DFT results

Mo(110), with half a layer of O in threefold hollows (2×1), W atom (bonded to 5 Cl, and to O of the surface) of intact adsorbed WCl5, coverage 0.89 per nm²
functional: r2SCAN ΔSCF on r2SCAN+rVV10 geometries
remark: its lab check passed, but had no case like this; partly dissociated, with a bond stretched by over 18%; its calibration, in a metal, may not carry over; at best metastable, as a reacted form is lower; about the mean of a spin-split line; may include a change of magnetic state; less sure for a transition metal in a compound
core-level W 4f7/2 binding energy (from the Fermi level, calibrated to one measured line): 32.37 eV

α-cristobalite SiO2(101) with 4.9 single silanols per nm², W atom (in CH3Cl3W; bonded to C and 3 Cl, and to O of the surface) of the adsorbed product of the step O-WCl4* + AlMe3 → O-WMeCl3* + AlMe2Cl (earlier: WCl5 binds at O-H and loses Cl as HCl), coverage 0.61 per nm²
functional: PBEsol ΔSCF on r2SCAN+rVV10 geometries
remark: its lab check passed, but had no case like this; its calibration, in a metal, may not carry over; the product may have lower forms; about the mean of a spin-split line; less sure for a transition metal in a compound
core-level W 4f7/2 binding energy (from the vacuum level of the adsorbate-free surface, calibrated to one measured line): 40.08 eV

uncovered (110) face of tungsten, surface W atom (bonded to H and 10 W, and to 2 C of the adsorbate; 0.1 Å above the adsorbate-free surface's top heavy atom) beside intact adsorbed tricarbonyl(1,3-cyclohexadiene)ruthenium, coverage 0.88 per nm²
functional: PBEsol ΔSCF on r2SCAN+rVV10 geometries
remark: its lab check passed, but had no case like this; partly dissociated, with a bond stretched by over 18%
core-level W 4f7/2 binding energy (from the Fermi level, calibrated to one measured line): 31.38 eV
core-level W 4f7/2 binding-energy shift (relative to the substrate's own line): -0.01 eV

amorphous Al<sub>2</sub>O<sub>3</sub> film between (110)-oriented tungsten electrodes, W atom (bonded to 9 W at 2.68 to 3.21 Å and 1 Al at 2.78 Å; in the electrode's outer plane) in a stack
functional: LAK ΔSCF on r2SCAN geometries
remark: atoms' shifts narrowly missed their lab check; one small model of the interface; the stack has a lower, rebuilt form
core-level W 4f7/2 binding energy (from the Fermi level, calibrated to one measured line): 30.90 eV
core-level W 4f binding-energy shift (relative to the mean line inside the electrode): -0.28 eV

uncovered (111) face of iridium, W atom (in C5O5W; bonded to 5 C, and to 3 Ir of the surface) of the adsorbed product of the step W(CO)6 → W(CO)5* + CO*, coverage 0.98 per nm²
functional: r2SCAN ΔSCF on r2SCAN+rVV10 geometries
remark: its lab check passed, but had no case like this; its calibration, in a metal, may not carry over; the product may have lower forms; less sure for a transition metal in a compound
core-level W 4f7/2 binding energy (from the Fermi level, calibrated to one measured line): 30.96 eV

Si<sub>0.5</sub>Ge<sub>0.5</sub>(100)-2×1 with 1 ML of H (one on every dimer atom), W atom (in F5W; bonded to 5 F, and to Si of the surface) of the adsorbed product of the step Si-H* + WF6 → Si-WF5* + HF, coverage 0.82 per nm²
functional: r2SCAN ΔSCF on r2SCAN+rVV10 geometries
remark: its lab check passed, but had no case like this; one random arrangement of the alloy; its calibration, in a metal, may not carry over; the product may have lower forms; less sure, as electrons probably drifted into a level that the hole pulls down; less sure for a transition metal in a compound
core-level W 4f7/2 binding energy (from the vacuum level of the adsorbate-free surface, calibrated to one measured line): 40.02 eV

orthorhombic Hf<sub>0.5</sub>Zr<sub>0.5</sub>O<sub>2</sub> sandwiched between W(001) electrodes, W atom (bonded to 1 F at 2.20 Å and 7 W at 2.60 to 3.28 Å; bonded to the added F; in the electrode's outer plane that the polarization points towards) at F on O's site (2.1 Å into the orthorhombic Hf0.5Zr0.5O2 from the electrode's outer plane that the polarization points towards) in a stack
functional: LAK ΔSCF on r2SCAN geometries
remark: atoms' shifts narrowly missed their lab check; one small model of the interface
core-level W 4f7/2 binding energy (from the Fermi level, calibrated to one measured line): 30.84 eV
core-level W 4f binding-energy shift (relative to the mean line inside the electrode without the defect): -0.17 eV